Simulation summary

Compound, Symmetry, System, Functional, Result
GaN (gallium(III) nitride), -, "niobium incorporated on the gallium sublattice, charge 0, spin 1, about C3v symmetry, nucleus: Ga with 4 N at 1.94 to 1.97 Å, 3.09 Å from the atom with the most spin, mean of 3 alike", r²SCAN on HSE06 geometries, ⁶⁹Ga quadrupolar coupling constant CQ -5.92 MHz; Voronoi spin population of the atom 0.015 electrons
beta-Ga2O3, C2/m, "Pd on Ga's site, charge -1, spin 1, on the Ga site with 6 O at a mean 2.00 Å, about Cs symmetry, nucleus: Ga with 4 O at 1.79 to 1.87 Å, 3.4 Å from the atom with the most spin, mean of 2 alike", HSE06, ⁶⁹Ga quadrupolar coupling constant CQ 22.1 MHz; asymmetry parameter η 0.21; Voronoi spin population of the atom 0.004 electrons; site-projected net spin of s character (PAW sphere) 0.001 electrons; p-orbital spin population in the atom's PAW sphere 0.002 electrons; d-orbital spin population in the atom's PAW sphere 0.001 electrons